Q: What does r²SCAN on PBEsol geometries give for randomly placed interstitial F atoms in Ta in #229 (3.0 defects per 100 lattice sites)?
A: The density of states at the Fermi level is 1.1 states/(eV atom).